Calculated properties

As1 Pt1 Sb1 [Pnma, #62], (001) slab by DFT-r2SCAN -> WF 4.88 eV
Al1 N2 Ta1 [P6<sub>3</sub>/mmc, #194], (10-10) slab by DFT-r2SCAN -> WF 3.61 eV